DFT results

At the HSE06@PBE level, tetragonal ordered HfGe0.5Si0.5O4 in I-4m2, #119 shows a theoretical band gap of 6.82 eV.